| compound | symmetry | system | functional | remark | surface energy per unit area [J/m^2] | experiment |
|---|---|---|---|---|---|---|
| Al2GaP2As | P3m1 | (11-20) surface, 3.9 Å film | PW91 | doubtful: it includes the strain energy of another functional's geometry | 0.62 | - |
| HfZrN2 | P4/mmm | (110) surface, 6.9 Å film | DFT (PBE) | - | 1.41 | - |
| (100)-oriented ThRu2Ge2 surface | I4/mmm, tetragonal | thickness t = 8.5 Å | DFT-LDA | doubtful: it includes the strain energy of another functional's geometry | 2.12 | - |
| (010)-oriented HfVO4 surface | Pc, monoclinic | thickness t = 9.9 Å | DFT (PBE) | - | 1.20 | - |
| (11-20)-oriented WC-type niobium(III) nitride surface | - | thickness t = 8.9 Å | PET-OMat-S (machine-learned potential) | - | 2.71 | - |
| (11-20)-oriented titanium monoaluminide surface | P-6m2, hexagonal | thickness t = 10.0 Å | DFT (PBEsol) | - | 1.65 | - |
| Pd3Ni | C2/c | (001) surface, 6.6 Å film | DFT-LDA | doubtful: it includes the strain energy of another functional's geometry | 1.93 | - |
| anatase-type SnO2 | I41/amd | (100) surface, 6.0 Å film | DFT-LDA | - | 1.28 | - |
| anatase (titanium(IV) oxide) | - | (110) face, thickness t = 5.3 Å | SevenNet-l3i5 (machine-learned potential) | - | 0.91 | TiO2 (anatase, I41/amd): mean surface energy = 0.74 J/m² (anhydrous surface) |
| (11-20)-oriented CdZn2S2Se surface | P3m1, trigonal | thickness t = 3.9 Å | r2SCAN meta-GGA | - | 0.30 | - |
| VCoSi | Pnma | (100) surface, 11.9 Å film | DFT (PBE) | - | 3.11 | - |
| MnTe | P63/mmc | (11-20) surface, 8.3 Å film | DFT (PBEsol) | not the ground state | 0.62 | - |
| (11-20)-oriented ordered Sn0.5Ge0.5S0.5Te0.5 surface | R3m, rhombohedral | thickness t = 6.2 Å | PET-MAD-S 1.6 (machine-learned potential) | - | 0.41 | - |
| (11-20)-oriented WZ indium monophosphide surface | - | thickness t = 4.1 Å | DFT (PBEsol) | - | 0.55 | InP (F-43m): surface energy = 0.86 J/m² ((110) face, fracture surface energy) |
| Pd3Zn | P63/mmc | (0001) surface, 4.5 Å film | DFT (PBEsol) | doubtful: it includes the strain energy of another functional's geometry | 1.54 | - |
| (100)-oriented titanium(II) selenide surface | Pnma, orthorhombic | thickness t = 9.6 Å | DFT (PBE) | doubtful: it includes the strain energy of another functional's geometry | 1.18 | - |
| (001)-oriented rocksalt silver monochloride surface | - | thickness t = 16.3 Å | DFT (PBEsol) | - | 0.20 | - |
| TiVCo2Si2 | P21/m | (010) surface, 7.3 Å film | PET-OMat-S (machine-learned potential) | - | 2.64 | - |
| (001)-oriented Mg2ZnO3 surface | C2/m, monoclinic | thickness t = 17.0 Å | DFT (PBEsol) | - | 1.44 | - |
| (100)-oriented BaPtSi3 surface | I4mm, tetragonal | thickness t = 8.8 Å | RPBE | doubtful: it includes the strain energy of another functional's geometry | 0.60 | - |
| Ni2TlS2 | I4/mmm | (101) surface, 10.7 Å film | DFT-LDA | doubtful: it includes the strain energy of another functional's geometry | 0.63 | - |
| (001)-oriented scheelite-type AgO4I surface | - | thickness t = 5.8 Å | r2SCAN meta-GGA | - | 0.27 | - |
| (110)-oriented monoclinic yttrium orthoniobate surface | - | thickness t = 9.5 Å | PET-MAD-S 1.6 (machine-learned potential) | - | 1.28 | - |
| (010)-oriented MnP-type chromium(III) phosphide surface | Pnma, orthorhombic | thickness t = 6.0 Å | MACE-MPA-0 (machine-learned potential) | - | 1.91 | - |
| (001)-oriented AuCuSn2 surface | Pnnm, orthorhombic | thickness t = 8.8 Å | MACE-MPA-0 (machine-learned potential) | - | 0.62 | - |
| (11-20)-oriented ordered Ga0.4Al0.6P0.8As0.2 surface | R3m, rhombohedral | thickness t = 5.8 Å | vdW-DF-C09 | doubtful: it includes the strain energy of another functional's geometry | 1.13 | - |
| (110)-oriented HfCu surface | Pm-3m, cubic | thickness t = 9.0 Å | PET-MAD-S 1.6 (machine-learned potential) | - | 1.86 | - |
| (010)-oriented Ge3SSeTe surface | Cm, monoclinic | thickness t = 4.0 Å | DFT (PBEsol) | doubtful: it includes the strain energy of another functional's geometry | 0.27 | - |
| (010)-oriented Ge3Si2C surface | Cm, monoclinic | thickness t = 3.6 Å | r2SCAN meta-GGA | doubtful: it includes the strain energy of another functional's geometry | 0.87 | - |
| (110)-oriented NaCl-type scandium monosulphide surface | - | thickness t = 5.5 Å | DFT (PBEsol) | - | 1.14 | - |
| (100)-oriented Co2NiAl surface | I4/mmm, tetragonal | thickness t = 3.6 Å | SevenNet-0 (machine-learned potential) | - | 2.14 | - |
| Pt2Ga3 | P-3m1 | (0001) surface, 20.9 Å film | DFT (PBEsol) | - | 1.25 | - |